Relaxed structures from a DFT study of these cases:
- a 2-atom Bi cluster on monolayer 1T-SnS2
- a single Bi adatom on monolayer 1T-SnS2
- a 3-atom Bi cluster on monolayer 1T-SnS2
- a 4-atom Bi cluster on monolayer 1T-SnS2
- a 5-atom Bi cluster on monolayer 1T-SnS2
- a 6-atom Bi cluster on monolayer 1T-SnS2

They can include metastable forms and reference structures, such as a clean host or a free molecule. Learned potentials proposed many of the starting structures, and made any amorphous part.

A slab (Bi5S32Sn16, net moment 0.3 μB), relaxed in r2SCAN+rVV10:
53
Lattice="14.6212 0 0 7.3106 12.6623 0 0 0 21.4" pbc="T T F"
S 7.338 2.121 1.977
S 10.963 2.123 2.013
S 14.6 2.123 1.968
S 3.651 2.155 1.959
S 5.47 5.299 2.008
S 9.146 5.275 2.034
S 12.781 5.279 2.03
S 16.46 5.293 2.006
S 7.291 8.448 2.024
S 10.972 8.437 2.03
S 14.635 8.447 2.025
S 18.28 8.448 2.024
S 9.099 11.565 1.956
S 12.831 11.558 1.969
S 16.459 11.582 1.998
S 20.096 11.581 1.997
Sn 5.501 3.181 3.408
Sn 16.427 3.18 3.406
Sn 10.962 12.643 3.355
Sn 14.647 12.652 3.416
Sn 21.911 12.658 3.41
Sn 10.967 0 3.48
Sn 9.145 3.168 3.478
Sn 12.788 3.169 3.474
Sn 7.311 6.334 3.503
Sn 10.966 6.329 3.504
Sn 14.62 6.334 3.503
Sn 18.275 6.355 3.486
Sn 9.123 9.485 3.467
Sn 12.811 9.481 3.473
Sn 16.454 9.495 3.5
Sn 20.099 9.496 3.498
S 1.804 1.073 4.851
S 5.51 1.063 4.857
S 9.115 1.06 4.935
S 12.819 1.059 4.933
S 3.652 4.191 4.917
S 7.296 4.186 4.945
S 14.64 4.187 4.945
S 7.315 10.571 4.935
S 10.969 10.552 4.917
S 14.609 10.57 4.94
S 10.963 4.209 4.964
S 5.468 7.397 4.971
S 9.147 7.402 4.969
S 12.783 7.403 4.972
S 16.466 7.395 4.974
S 18.28 10.545 4.964
Bi 5.605 1.094 8.01
Bi 3.542 3.205 8.041
Bi 1.459 1.107 8.072
Bi 10.841 11.653 8.109
Bi 3.539 1.113 10.401

A slab (Bi5S32Sn16, net moment 1 μB), relaxed in r2SCAN+rVV10:
53
Lattice="14.6212 0 0 7.3106 12.6623 0 0 0 21.4" pbc="T T F"
S 3.659 2.101 2.007
S 7.287 2.107 2.012
S 10.962 2.104 1.988
S 14.636 2.12 1.999
S 5.483 5.276 1.99
S 9.147 5.282 1.978
S 12.793 5.29 1.993
S 16.438 5.283 2.013
S 7.323 8.445 1.972
S 10.974 8.443 2.006
S 14.616 8.443 2.014
S 18.264 8.426 2.001
S 9.147 11.596 1.985
S 12.797 11.604 2.014
S 16.443 11.609 2.008
S 20.095 11.614 1.981
Sn 12.789 3.166 3.446
Sn 7.322 6.337 3.422
Sn 20.103 9.505 3.438
Sn 7.309 12.659 3.443
Sn 7.312 -0.001 3.487
Sn 10.964 0 3.467
Sn 1.834 3.167 3.483
Sn 5.475 3.169 3.478
Sn 9.142 3.162 3.453
Sn 3.656 6.324 3.468
Sn 10.966 6.332 3.463
Sn 14.614 6.334 3.469
Sn 9.138 9.496 3.458
Sn 12.793 9.497 3.485
Sn 16.448 9.502 3.474
Sn 10.965 12.654 3.459
S 1.82 1.021 4.937
S 9.146 1.056 4.939
S 12.794 1.055 4.917
S 7.332 4.241 4.935
S 10.968 4.22 4.924
S 14.593 4.221 4.941
S 5.508 7.406 4.929
S 9.131 7.383 4.923
S 12.794 7.38 4.946
S 7.308 10.553 4.917
S 10.959 10.553 4.94
S 18.283 10.556 4.931
S 5.477 1.047 4.96
S 3.662 4.221 4.965
S 16.445 7.389 4.955
S 14.624 10.553 4.953
Bi 1.862 2.658 8.04
Bi 16.245 5.511 8.022
Bi 4.324 6.687 7.951
Bi 6.194 4.555 8.121
Bi 4.658 2.107 8.371

A slab (Bi5S32Sn16, net moment 1 μB), relaxed in r2SCAN+rVV10:
53
Lattice="14.6212 0 0 7.3106 12.6623 0 0 0 21.4" pbc="T T F"
S 3.652 2.103 1.987
S 7.326 2.117 1.998
S 10.971 2.097 2
S 14.601 2.104 2.002
S 5.482 5.293 1.994
S 9.129 5.287 2.013
S 12.794 5.281 1.994
S 16.456 5.287 1.981
S 7.306 8.447 2.014
S 10.951 8.428 2.004
S 14.632 8.444 1.979
S 18.282 8.444 2.009
S 9.134 11.607 2.009
S 12.784 11.609 1.985
S 16.459 11.595 1.99
S 20.109 11.602 2.012
Sn 1.831 3.164 3.447
Sn 5.476 3.165 3.443
Sn 14.63 6.337 3.434
Sn 12.793 9.5 3.445
Sn 14.619 12.656 3.444
Sn 0.002 0 3.482
Sn 9.147 3.167 3.472
Sn 12.788 3.167 3.467
Sn 7.303 6.336 3.469
Sn 10.967 6.325 3.475
Sn 18.275 6.332 3.466
Sn 5.482 9.497 3.485
Sn 9.137 9.502 3.478
Sn 16.448 9.495 3.464
Sn 10.964 12.66 3.471
Sn 18.28 12.654 3.458
S 9.132 1.025 4.932
S 1.835 1.058 4.937
S 5.487 1.056 4.919
S 3.657 4.22 4.923
S 7.284 4.219 4.937
S 14.641 4.233 4.929
S 5.481 7.382 4.947
S 12.814 7.408 4.932
S 16.441 7.383 4.929
S 10.972 10.555 4.936
S 14.619 10.554 4.921
S 18.271 10.554 4.942
S 12.79 1.05 4.952
S 10.972 4.214 4.956
S 9.13 7.389 4.955
S 7.313 10.555 4.952
Bi 11.241 6.694 7.949
Bi 8.735 5.135 7.978
Bi 9.399 2.357 8.134
Bi 13.415 4.863 8.073
Bi 12.257 2.235 8.446

A slab (Bi5S32Sn16), relaxed in r2SCAN+rVV10:
53
Lattice="14.6212 0 0 7.3106 12.6623 0 0 0 21.4" pbc="T T F"
S 3.66 2.075 1.924
S 5.524 5.289 1.932
S 16.408 5.295 1.93
S 7.335 2.103 1.991
S 10.97 2.106 2.025
S 14.586 2.104 1.992
S 9.147 5.267 2.037
S 12.784 5.261 2.038
S 10.961 8.436 2.044
S 7.32 8.455 2.016
S 14.62 8.455 2.015
S 18.272 8.484 1.974
S 9.13 11.585 2.01
S 12.801 11.591 2.009
S 16.456 11.608 2.016
S 20.097 11.613 2.015
Sn 18.276 6.343 3.348
Sn 1.829 3.162 3.358
Sn 5.481 3.161 3.359
Sn 10.966 12.648 3.442
Sn 9.152 3.155 3.494
Sn 12.78 3.156 3.495
Sn 7.314 6.344 3.46
Sn 10.966 6.331 3.522
Sn 14.617 6.344 3.46
Sn 9.14 9.495 3.504
Sn 12.793 9.496 3.504
Sn 16.448 9.508 3.476
Sn 20.105 9.508 3.477
Sn 7.305 12.653 3.478
Sn 14.627 12.653 3.479
Sn 18.276 12.66 3.499
S 3.66 4.225 4.796
S 1.848 1.083 4.914
S 5.464 1.089 4.913
S 7.258 4.213 4.932
S 14.664 4.214 4.931
S 5.455 7.372 4.917
S 16.478 7.378 4.917
S 9.133 1.055 4.969
S 12.801 1.062 4.966
S 10.971 4.207 4.984
S 9.119 7.387 4.976
S 12.813 7.382 4.977
S 7.31 10.549 4.965
S 14.632 10.549 4.965
S 18.273 10.542 4.96
S 10.962 10.567 4.965
Bi 3.662 2.134 7.858
Bi 5.784 4.207 7.936
Bi 16.143 4.187 7.953
Bi 3.645 6.266 7.975
Bi 3.655 4.159 10.247

A slab (Bi5S32Sn16), relaxed in r2SCAN+rVV10:
53
Lattice="14.6212 0 0 7.3106 12.6623 0 0 0 21.4" pbc="T T F"
S 14.637 8.402 1.936
S 12.758 11.627 1.933
S 16.495 11.612 1.933
S 3.666 2.127 2.018
S 10.985 2.118 2.018
S 14.62 2.111 2.042
S 7.304 2.152 1.983
S 5.492 5.285 2.016
S 9.129 5.281 2.017
S 12.796 5.255 2.017
S 16.457 5.269 2.024
S 7.306 8.431 2.014
S 10.929 8.428 1.983
S 18.293 8.433 1.996
S 9.128 11.591 2.017
S 20.114 11.604 2.023
Sn 3.638 0.009 3.432
Sn 7.325 0.003 3.35
Sn 12.797 9.484 3.355
Sn 16.452 9.495 3.383
Sn 10.975 0.004 3.462
Sn 14.618 0 3.511
Sn 5.487 3.196 3.471
Sn 9.147 3.173 3.481
Sn 12.797 3.164 3.505
Sn 16.447 3.168 3.51
Sn 3.657 6.331 3.494
Sn 7.311 6.332 3.497
Sn 10.964 6.321 3.481
Sn 14.621 6.322 3.461
Sn 5.484 9.495 3.494
Sn 9.113 9.478 3.469
S 14.618 10.555 4.805
S 5.496 1.041 4.907
S 9.119 1.033 4.918
S 12.804 7.412 4.921
S 16.424 7.429 4.931
S 10.982 10.546 4.912
S 18.227 10.551 4.931
S 1.851 1.041 4.969
S 12.775 1.055 4.972
S 3.671 4.215 4.971
S 7.301 4.215 4.96
S 10.972 4.218 4.971
S 14.613 4.237 4.972
S 5.482 7.386 4.969
S 9.139 7.399 4.96
S 7.324 10.538 4.972
Bi 6.279 0.201 7.88
Bi 12.088 10.323 7.871
Bi 14.642 8.807 8.034
Bi 16.157 11.369 8.038
Bi 14.125 10.839 10.281

A slab (Bi5S32Sn16), relaxed in PBEsol:
53
Lattice="14.5828 0 0 7.2914 12.629 0 0 0 21.3437" pbc="T T F"
S 3.584 2.032 1.927
S 10.94 2.087 1.947
S 5.501 5.354 1.93
S 16.421 11.582 1.949
S 7.283 2.11 1.951
S 14.616 2.069 1.975
S 9.125 5.289 1.971
S 12.755 5.306 1.967
S 16.384 5.276 1.977
S 7.295 8.442 2.042
S 10.917 8.43 2.031
S 14.544 8.403 1.969
S 18.275 8.41 1.981
S 9.097 11.558 2.038
S 12.744 11.553 1.97
S 20.047 11.578 1.99
Sn 5.446 3.17 3.328
Sn 9.147 3.148 3.421
Sn 1.829 3.159 3.412
Sn 12.754 3.155 3.41
Sn 3.646 6.309 3.415
Sn 7.326 6.325 3.436
Sn 14.56 6.328 3.446
Sn 16.403 9.479 3.415
Sn 10.945 12.594 3.432
Sn 14.606 12.607 3.423
Sn 10.934 0.001 3.461
Sn 10.94 6.317 3.48
Sn 9.113 9.473 3.542
Sn 12.759 9.467 3.48
Sn 20.036 9.513 3.495
Sn 21.833 12.622 3.491
S 5.471 1.002 4.933
S 9.117 1.051 4.912
S 12.728 1.056 4.941
S 3.683 4.187 4.917
S 7.337 4.232 4.935
S 10.935 4.199 4.925
S 14.574 4.197 4.93
S 16.411 7.38 4.932
S 14.591 10.531 4.927
S 18.21 10.552 4.945
S 1.837 1.059 5.003
S 9.109 7.346 4.979
S 5.468 7.351 5.009
S 12.767 7.362 4.961
S 7.271 10.537 5
S 10.954 10.541 4.978
Bi 16.442 5.237 7.085
Bi 2.108 2.305 7.597
Bi 4.525 6.495 7.593
Bi 4.961 1.77 7.702
Bi 6.419 4.292 7.695

A slab (Bi5S32Sn16, net moment 0.8 μB), relaxed in rev-vdW-DF2:
53
Lattice="14.7316 0 0 7.3658 12.7579 0 0 0 21.5616" pbc="T T F"
S 3.641 2.083 1.936
S 5.539 5.37 1.93
S 7.364 2.125 2.002
S 11.054 2.109 2.01
S 14.747 2.125 1.999
S 9.227 5.322 2.001
S 12.886 5.347 2.026
S 16.541 5.332 2.008
S 7.383 8.534 1.986
S 11.053 8.504 2.047
S 14.704 8.497 2.029
S 18.419 8.496 1.998
S 9.195 11.665 1.992
S 12.894 11.677 2.013
S 16.587 11.7 2.016
S 20.232 11.708 1.998
Sn 5.494 3.205 3.362
Sn 7.388 6.41 3.412
Sn 11.03 12.723 3.427
Sn 1.845 3.19 3.458
Sn 9.243 3.174 3.489
Sn 12.887 3.188 3.494
Sn 3.683 6.374 3.452
Sn 11.05 6.382 3.53
Sn 14.715 6.389 3.511
Sn 9.205 9.568 3.522
Sn 12.887 9.566 3.535
Sn 16.571 9.572 3.498
Sn 20.247 9.597 3.477
Sn 14.76 12.737 3.501
Sn 18.418 12.755 3.528
Sn 22.07 12.751 3.481
S 1.853 1.035 5
S 5.501 1.045 4.981
S 9.215 1.062 5.003
S 12.886 1.051 4.997
S 3.726 4.229 4.964
S 11.044 4.25 5.007
S 14.736 4.247 5.008
S 7.376 4.29 4.971
S 5.556 7.447 4.993
S 9.184 7.431 4.995
S 12.897 7.437 5.028
S 16.58 7.441 5.005
S 7.352 10.637 4.992
S 14.733 10.636 5.013
S 18.423 10.639 4.999
S 11.044 10.651 5.001
Bi 16.622 5.286 7.457
Bi 6.536 4.379 7.741
Bi 4.573 6.557 7.719
Bi 5.059 1.785 7.763
Bi 2.186 2.337 7.753

A slab (Bi5S32Sn16), relaxed in PBEsol:
53
Lattice="14.5828 0 0 7.2914 12.629 0 0 0 21.3437" pbc="T T F"
S 14.601 8.376 1.91
S 12.713 11.604 1.917
S 16.453 11.583 1.91
S 3.659 2.118 2.013
S 7.278 2.147 1.966
S 10.957 2.114 1.993
S 14.585 2.103 2.024
S 12.761 5.24 1.993
S 5.472 5.268 2.001
S 9.103 5.268 1.994
S 16.416 5.254 2.007
S 7.288 8.413 2
S 10.894 8.41 1.967
S 18.247 8.409 1.979
S 9.11 11.558 2.014
S 20.063 11.572 2.008
Sn 7.307 0.002 3.336
Sn 12.766 9.457 3.336
Sn 3.63 0.01 3.444
Sn 10.946 0.006 3.448
Sn 14.582 6.304 3.448
Sn 16.407 9.471 3.365
Sn 14.58 0 3.504
Sn 5.473 3.19 3.47
Sn 9.122 3.165 3.464
Sn 12.763 3.155 3.487
Sn 16.404 3.16 3.504
Sn 3.648 6.315 3.488
Sn 7.29 6.315 3.484
Sn 10.934 6.303 3.464
Sn 5.469 9.469 3.488
Sn 9.087 9.45 3.47
S 14.578 10.527 4.8
S 5.496 1.04 4.923
S 9.097 1.031 4.912
S 12.77 7.393 4.913
S 16.376 7.415 4.93
S 10.962 10.507 4.924
S 18.172 10.525 4.93
S 1.844 1.041 4.975
S 12.742 1.056 4.966
S 3.663 4.208 4.974
S 7.287 4.205 4.957
S 10.943 4.207 4.959
S 14.571 4.224 4.966
S 5.47 7.366 4.97
S 9.116 7.373 4.958
S 7.302 10.51 4.974
Bi 6.298 0.171 7.785
Bi 12.089 10.263 7.78
Bi 14.643 8.744 7.867
Bi 16.157 11.303 7.872
Bi 14.175 10.747 10.152

A slab (Bi5S32Sn16), relaxed in rev-vdW-DF2:
53
Lattice="14.7316 0 0 7.3658 12.7579 0 0 0 21.5616" pbc="T T F"
S 14.751 8.461 1.932
S 12.847 11.72 1.929
S 16.622 11.7 1.933
S 3.692 2.145 2.031
S 11.071 2.137 2.023
S 7.355 2.171 1.986
S 5.53 5.323 2.028
S 9.196 5.322 2.023
S 12.892 5.291 2.023
S 16.583 5.306 2.035
S 7.362 8.497 2.027
S 11.005 8.493 1.986
S 18.433 8.495 2.004
S 9.196 11.678 2.031
S 20.269 11.691 2.035
S 14.732 2.126 2.056
Sn 7.38 0.003 3.364
Sn 12.895 9.555 3.363
Sn 16.576 9.567 3.4
Sn 3.666 0.011 3.463
Sn 11.057 0.005 3.486
Sn 14.729 0 3.545
Sn 5.528 3.221 3.501
Sn 9.215 3.197 3.503
Sn 12.893 3.188 3.532
Sn 16.572 3.192 3.545
Sn 3.686 6.379 3.525
Sn 7.365 6.379 3.527
Sn 11.046 6.368 3.502
Sn 14.731 6.369 3.485
Sn 9.181 9.549 3.501
Sn 5.526 9.566 3.525
S 14.724 10.636 4.84
S 1.868 1.048 5.022
S 5.547 1.049 4.957
S 9.187 1.041 4.958
S 12.871 1.065 5.02
S 3.702 4.249 5.022
S 7.359 4.243 5.007
S 11.053 4.25 5.012
S 14.721 4.269 5.02
S 5.524 7.442 5.021
S 9.212 7.453 5.007
S 12.9 7.471 4.958
S 16.546 7.491 4.976
S 7.379 10.616 5.023
S 11.072 10.619 4.957
S 18.359 10.631 4.977
Bi 6.353 0.173 7.888
Bi 12.206 10.367 7.881
Bi 14.784 8.834 7.995
Bi 16.312 11.421 8
Bi 14.293 10.867 10.287

A slab (Bi6S32Sn16), relaxed in r2SCAN+rVV10:
54
Lattice="14.6212 0 0 7.3106 12.6623 0 0 0 21.4" pbc="T T F"
S 14.468 2.013 1.924
S 3.722 2.071 1.947
S 16.456 5.453 1.935
S 7.311 2.091 1.994
S 10.96 2.087 2.008
S 5.498 5.291 2.004
S 9.143 5.299 2.015
S 12.799 5.28 2.028
S 7.321 8.433 2.033
S 10.944 8.419 2.006
S 14.642 8.456 2.009
S 18.282 8.469 2.031
S 9.138 11.592 1.993
S 12.814 11.619 1.99
S 16.453 11.611 2.023
S 20.082 11.591 2.025
Sn 16.443 3.16 3.291
Sn 12.777 3.137 3.443
Sn 5.507 3.158 3.438
Sn 14.637 6.362 3.444
Sn 18.282 6.366 3.447
Sn 10.985 12.642 3.429
Sn 21.908 12.638 3.437
Sn 9.127 3.154 3.455
Sn 7.314 6.332 3.488
Sn 10.96 6.336 3.473
Sn 5.485 9.497 3.513
Sn 9.141 9.493 3.479
Sn 12.797 9.511 3.455
Sn 16.45 9.516 3.501
Sn 14.627 12.658 3.488
Sn 18.264 12.653 3.498
S 1.837 0.963 4.896
S 5.466 1.058 4.923
S 7.304 4.211 4.934
S 10.965 4.207 4.939
S 3.731 4.261 4.905
S 12.806 7.387 4.943
S 10.968 10.567 4.928
S 9.128 1.044 4.955
S 12.789 1.046 4.957
S 14.596 4.243 4.974
S 5.474 7.368 4.959
S 9.145 7.381 4.959
S 16.445 7.392 4.961
S 7.324 10.569 4.952
S 14.631 10.571 4.959
S 18.257 10.566 4.98
Bi 13.183 5.045 7.177
Bi 1.739 1.526 7.834
Bi 3.2 4.066 7.816
Bi 13.572 2.301 8.336
Bi 15.75 6.083 8.338
Bi 15.66 3.614 10.2

A slab (Bi6S32Sn16), relaxed in r2SCAN+rVV10:
54
Lattice="14.6212 0 0 7.3106 12.6623 0 0 0 21.4" pbc="T T F"
S 3.649 2.105 2
S 7.312 2.101 1.991
S 10.977 2.106 2.003
S 14.623 2.112 2.016
S 5.487 5.277 1.983
S 9.139 5.276 1.984
S 12.807 5.272 2.002
S 16.44 5.273 2
S 7.312 8.443 1.985
S 10.977 8.449 1.989
S 14.626 8.434 2.021
S 18.266 8.45 1.991
S 9.142 11.62 2.001
S 12.788 11.613 2.02
S 16.458 11.611 2.022
S 20.105 11.618 2.003
Sn 3.659 6.328 3.449
Sn 10.962 6.328 3.448
Sn 3.652 0.003 3.475
Sn 7.31 0.018 3.472
Sn 10.969 0.003 3.475
Sn 1.831 3.167 3.47
Sn 5.481 3.17 3.451
Sn 9.139 3.17 3.453
Sn 12.792 3.166 3.473
Sn 7.31 6.331 3.453
Sn 14.622 6.326 3.475
Sn 5.486 9.494 3.452
Sn 9.133 9.496 3.45
Sn 12.779 9.488 3.47
Sn 16.464 9.488 3.476
Sn 7.311 12.66 3.471
S 1.825 1.055 4.94
S 5.472 1.076 4.942
S 9.145 1.076 4.943
S 12.792 1.053 4.942
S 3.66 4.225 4.925
S 7.308 4.226 4.917
S 10.958 4.224 4.926
S 14.62 4.219 4.94
S 5.487 7.381 4.918
S 9.131 7.382 4.916
S 12.775 7.365 4.939
S 16.463 7.363 4.942
S 7.308 10.545 4.926
S 10.939 10.547 4.939
S 18.299 10.549 4.943
S 14.616 10.551 4.943
Bi 14.613 8.813 7.776
Bi 13.11 11.413 7.776
Bi 16.112 11.414 7.774
Bi 14.618 8.826 10.865
Bi 13.123 11.411 10.865
Bi 16.106 11.411 10.866

A slab (Bi6S32Sn16), relaxed in r2SCAN+rVV10:
54
Lattice="14.6212 0 0 7.3106 12.6623 0 0 0 21.4" pbc="T T F"
S 14.456 1.997 1.911
S 3.719 2.074 1.949
S 16.465 5.475 1.912
S 7.311 2.093 1.998
S 10.956 2.086 2.009
S 5.498 5.288 1.999
S 9.145 5.293 2.008
S 12.796 5.274 2.023
S 7.316 8.438 2.031
S 10.954 8.427 2.007
S 14.638 8.462 2.009
S 18.289 8.477 2.028
S 9.136 11.587 1.997
S 12.809 11.616 1.998
S 16.447 11.609 2.027
S 20.08 11.579 2.029
Sn 16.424 3.178 3.276
Sn 12.787 3.135 3.445
Sn 5.5 3.162 3.442
Sn 14.645 6.352 3.444
Sn 18.283 6.364 3.44
Sn 10.976 12.649 3.441
Sn 21.908 12.64 3.44
Sn 9.13 3.153 3.455
Sn 7.315 6.33 3.483
Sn 10.964 6.332 3.469
Sn 5.484 9.496 3.514
Sn 9.142 9.493 3.481
Sn 12.8 9.51 3.454
Sn 16.451 9.512 3.501
Sn 14.625 12.661 3.495
Sn 18.265 12.653 3.501
S 1.826 0.97 4.904
S 5.468 1.064 4.933
S 7.312 4.21 4.933
S 10.963 4.203 4.938
S 3.726 4.264 4.904
S 12.808 7.398 4.936
S 10.977 10.556 4.932
S 9.128 1.049 4.962
S 12.789 1.044 4.961
S 14.605 4.231 4.977
S 5.478 7.373 4.955
S 9.15 7.379 4.956
S 16.456 7.397 4.961
S 7.32 10.562 4.955
S 14.621 10.564 4.962
S 18.26 10.562 4.985
Bi 13.15 5.073 7.185
Bi 1.701 1.556 7.842
Bi 3.165 4.093 7.824
Bi 13.537 2.342 8.361
Bi 15.711 6.107 8.354
Bi 15.637 3.641 10.213

A slab (Bi6S32Sn16), relaxed in PBEsol:
54
Lattice="14.5828 0 0 7.2914 12.629 0 0 0 21.3437" pbc="T T F"
S 14.426 1.993 1.904
S 3.702 2.073 1.929
S 16.424 5.453 1.904
S 7.292 2.09 1.964
S 10.943 2.083 1.991
S 5.478 5.274 1.982
S 9.121 5.288 1.991
S 12.758 5.263 2.022
S 7.295 8.417 2.017
S 10.918 8.4 1.99
S 14.605 8.426 1.991
S 18.242 8.447 2.014
S 9.108 11.562 1.982
S 12.773 11.584 1.964
S 16.404 11.578 1.997
S 20.035 11.551 2.015
Sn 16.381 3.17 3.263
Sn 9.106 3.144 3.437
Sn 12.754 3.126 3.444
Sn 5.49 3.15 3.425
Sn 14.607 6.335 3.444
Sn 18.236 6.349 3.441
Sn 12.767 9.486 3.437
Sn 10.953 12.614 3.425
Sn 21.85 12.606 3.442
Sn 7.294 6.313 3.474
Sn 10.93 6.319 3.469
Sn 5.47 9.471 3.51
Sn 9.117 9.47 3.474
Sn 16.408 9.489 3.486
Sn 14.586 12.627 3.467
Sn 18.215 12.619 3.486
S 1.827 0.987 4.907
S 9.099 1.04 4.949
S 5.457 1.059 4.92
S 3.704 4.239 4.907
S 7.286 4.195 4.928
S 10.937 4.194 4.945
S 12.774 7.375 4.945
S 10.948 10.536 4.927
S 14.586 10.544 4.949
S 12.751 1.037 4.971
S 14.578 4.213 4.971
S 5.462 7.348 4.96
S 9.119 7.364 4.958
S 16.414 7.383 4.971
S 7.304 10.539 4.959
S 18.208 10.536 4.981
Bi 13.036 5.105 7.066
Bi 3.084 4.128 7.75
Bi 1.618 1.59 7.762
Bi 13.411 2.366 8.233
Bi 15.597 6.152 8.226
Bi 15.476 3.7 10.086

A slab (Bi6S32Sn16), relaxed in rev-vdW-DF2:
54
Lattice="14.7316 0 0 7.3658 12.7579 0 0 0 21.5616" pbc="T T F"
S 14.554 2.001 1.904
S 3.765 2.079 1.936
S 16.593 5.532 1.904
S 7.371 2.108 2.002
S 11.04 2.101 2.016
S 5.542 5.331 2.004
S 9.212 5.338 2.021
S 12.885 5.319 2.03
S 11.031 8.489 2.021
S 14.75 8.526 2.015
S 18.43 8.541 2.044
S 9.203 11.672 2.003
S 12.909 11.7 2.002
S 16.571 11.696 2.037
S 20.234 11.664 2.045
S 7.369 8.503 2.052
Sn 16.552 3.2 3.263
Sn 5.545 3.183 3.459
Sn 9.198 3.176 3.483
Sn 12.882 3.157 3.46
Sn 7.369 6.377 3.518
Sn 11.043 6.382 3.501
Sn 14.756 6.403 3.459
Sn 18.423 6.413 3.466
Sn 9.21 9.567 3.517
Sn 12.898 9.584 3.482
Sn 16.575 9.586 3.531
Sn 11.063 12.744 3.459
Sn 18.401 12.748 3.532
Sn 22.074 12.734 3.467
Sn 14.735 12.756 3.521
Sn 5.526 9.568 3.557
S 1.844 0.987 4.94
S 3.749 4.288 4.939
S 5.507 1.073 4.974
S 9.195 1.052 5.011
S 12.886 1.056 5.009
S 7.36 4.237 4.981
S 11.054 4.236 4.987
S 14.715 4.263 5.008
S 5.514 7.422 5.012
S 9.218 7.436 5.012
S 12.908 7.447 4.986
S 16.577 7.45 5.009
S 11.059 10.644 4.981
S 14.735 10.647 5.01
S 18.393 10.644 5.041
S 7.379 10.65 5.012
Bi 13.235 5.119 7.172
Bi 1.702 1.568 7.848
Bi 3.182 4.132 7.834
Bi 13.615 2.347 8.335
Bi 15.827 6.18 8.328
Bi 15.707 3.696 10.208
